## trigonal Zr₄Ge₃Sn [P3m1, No. 156]
SCAN results
remark: doubtful: it includes the strain energy of another functional's geometry
enthalpy of formation: -0.14 eV/atom